Q: What does RPBE on r2SCAN geometries give for an B atom occupying an Ta site in amorphous Ta50N32O18 (averaged over sites) (remark: not checked against measurements; a learned potential made the glass)?
A: The substitutional formation energy referenced to bulk B and bulk Ta is 1.02 eV.